SCAN+rVV10 predicts that a Pt(W) center in ReO3-type tungsten trioxide (11.1% Pt-doped) has a net spin magnetic moment per cell of 0.002 μ_B and a highest spin moment of any atom of 0.000 μ_B.
vdW-DF-C09 predicts that Ti substituting for Sc in ScOF (Fddd) (1 in 8) has a net spin magnetic moment per cell of 1 μ_B and a highest spin moment of any atom of 0.846 μ_B.
DFT (LDA) gives Fe substituting for Pt in ZrPtS3Te (P3m1) (1 in 4) (remark: doubtful: the moment doesn't fit the electron count, so bands are partly filled on this k-mesh) a net spin magnetic moment per cell of 2.898 μ_B and a highest spin moment of any atom of 2.293 μ_B.
r2SCAN+rVV10 gives a neutral In vacancy (site 1 of 2) in In2Ga2Al3N7 (R3m) (42-atom cell) a net spin magnetic moment per cell of 3 μ_B and a highest spin moment of any atom of 0.588 μ_B.
PBEsol+U predicts that Ni substituting for Al in chalcopyrite CuAlS2 (I-42d) (1 in 8) has a net spin magnetic moment per cell of 3.003 μ_B and a highest spin moment of any atom of 1.436 μ_B.
DFT (PBEsol) gives a La(Sc) center in Sc3MoO6 (R-3) (1 out of 12) a net spin magnetic moment per cell of 12 μ_B and a highest spin moment of any atom of 1.712 μ_B.
HSE03 predicts that a neutral Va(Te) center (site 3 of 4) in Mo3VSe4Te4 (P1) (supercell of 24 atoms) has a net spin magnetic moment per cell of 1.782 μ_B and a highest spin moment of any atom of 1.430 μ_B.
DFT (PBEsol) predicts that S substituting for Cl (site 1 of 2) in Li6NCl3 (P-3m1) (1 in 12) (remark: doubtful: the moment doesn't fit the electron count, so bands are partly filled on this k-mesh) has a net spin magnetic moment per cell of 0.556 μ_B and a highest spin moment of any atom of 0.103 μ_B.
DFT (PBEsol) predicts that a neutral N vacancy (3-fold site) in AlB4N5 (I-4) (30-atom cell) has a net spin magnetic moment per cell of 0.999 μ_B and a highest spin moment of any atom of 0.207 μ_B.
DFT (r2SCAN) gives Zn substituting for In in Fe7InN2 (Fm-3m) (1 in 4) (remark: doubtful) a net spin magnetic moment per cell of 70.6 μ_B.
WC predicts that a neutral Vac(Ge) center in TiRuFeGe (F-43m) (supercell of 32 atoms) (remark: doubtful: the moment doesn't fit the electron count, so bands are partly filled on this k-mesh) has a net spin magnetic moment per cell of 2.782 μ_B and a highest spin moment of any atom of 0.721 μ_B.
DFT (r2SCAN) gives a neutral Cd interstitial in Cd5ZnSTe5 (Pmm2) (24-atom cell) (remark: doubtful) a net spin magnetic moment per cell of 0.075 μ_B.
r2SCAN+rVV10 gives a Sb(Se) center (site 1 of 3) in Ag3PSe4 (Pmn21) (1 out of 16) a net spin magnetic moment per cell of 1 μ_B and a highest spin moment of any atom of 0.257 μ_B.
WC predicts that a neutral Vac(I) center (site 2 of 5) in Cs2Hg3I8 (Cm) (supercell of 26 atoms) has a net spin magnetic moment per cell of 1 μ_B and a highest spin moment of any atom of 0.465 μ_B.
hybrid DFT (HSE06) gives an O(N) center (next to 3 Hf and 3 Nb) in Hf2NbCr2N5 (R3m) (1 out of 20) a net spin magnetic moment per cell of 21.28 μ_B and a highest spin moment of any atom of 2.661 μ_B.
DFT (PBEsol) gives a Ga(Sn) center (site 1 of 2) in Ca2Sn3O8 (C2/m) (1 out of 6) a net spin magnetic moment per cell of 1 μ_B and a highest spin moment of any atom of 0.143 μ_B.
B3PW91 gives Rh substituting for Ge in Ge (P-3m1) (1 in 36) (remark: doubtful: the k-mesh, or the interpolation on it, may be too coarse) a net spin magnetic moment per cell of 1 μ_B and a highest spin moment of any atom of 0.034 μ_B.
DFT (PBEsol) gives a Si(Al) center in L21 MnCu2Al (25% Si-doped) a net spin magnetic moment per cell of 13.88 μ_B and a highest spin moment of any atom of 3.416 μ_B.
DFT (r2SCAN) gives a neutral Vac(P) center (site 2 of 3) in Ga2Al2NP3 (P1) (supercell of 32 atoms) a net spin magnetic moment per cell of 1 μ_B and a highest spin moment of any atom of 0.105 μ_B.
DFT (PBEsol) predicts that an Au(Si) center in K2NiF4-type dicalcium silicate (I4/mmm) (1 out of 5) has a net spin magnetic moment per cell of 1 μ_B and a highest spin moment of any atom of 0.389 μ_B.
hybrid DFT (HSE06) predicts that B substituting for Zn in wurtzite ZnS (P63mc) (1 in 18) (remark: doubtful) has a net spin magnetic moment per cell of 1 μ_B.
PBEsol+SOC gives a Ti(Sc) center in ScAgSe2 (P-3m1) (1 out of 9) a net spin magnetic moment per cell of 0.918 μ_B, a highest spin moment of any atom of 0.630 μ_B and a maximum on-site orbital magnetic moment (absolute value) of 0.033 μ_B.
DFT (PBEsol) predicts that a P(C) center (6-fold site) in CsC (Pnma) (1 out of 16) has a net spin magnetic moment per cell of 1 μ_B and a highest spin moment of any atom of 0.217 μ_B.
DFT (r2SCAN) predicts that Ga substituting for Co in Co2CuAl2 (R-3m) (1 in 14) (remark: doubtful) has a net spin magnetic moment per cell of 19.72 μ_B.
DFT (LDA) predicts that an O(N) center (next to 4 Ga) in InGa3N2As2 (R3m) (25% O-doped) (remark: doubtful) has a net spin magnetic moment per cell of 0.167 μ_B and a highest spin moment of any atom of 0.089 μ_B.
HLE16 gives a neutral Mn(Ca) center in a sheet of Ca2MnI6 (supercell of 36 atoms) a net spin magnetic moment per cell of 25 μ_B and a highest spin moment of any atom of 4.621 μ_B.
DFT (r2SCAN) gives a neutral Vac(Ca) center (16-fold site) in Ca3Pt2Ni7 (R-3m) (supercell of 36 atoms) (remark: doubtful) a net spin magnetic moment per cell of 9.914 μ_B.
SOGGA gives a Cs(Ba) center (12-fold site) in Ba3SrTa2O9 (P-3m1) (11.1% Cs-doped) a net spin magnetic moment per cell of 0.998 μ_B and a highest spin moment of any atom of 0.093 μ_B.
r2SCAN+D3(BJ)-ATM predicts that Al substituting for Ge in GeHfO3 (R3m) (1 in 7) has a net spin magnetic moment per cell of 1 μ_B and a highest spin moment of any atom of 0.144 μ_B.
DFT (r2SCAN) gives a Mn(Fe) center (site 2 of 2) in angelellite (Fe4As2O11) (1 out of 8) (remark: not the ground state) a net spin magnetic moment per cell of 39 μ_B and a highest spin moment of any atom of 4.043 μ_B.
DFT (PBEsol) gives a neutral Vac(As) center (site 3 of 6) in InGaAl4As6 (P3m1) (supercell of 48 atoms) (remark: doubtful: the moment doesn't fit the electron count, so bands are partly filled on this k-mesh) a net spin magnetic moment per cell of 0.556 μ_B and a highest spin moment of any atom of 0.049 μ_B.
DFT (r2SCAN) gives N substituting for O (site 4 of 4) in SrGa2B2O7 (Cmcm) (3.57% N) a net spin magnetic moment per cell of 1 μ_B and a highest spin moment of any atom of 0.489 μ_B.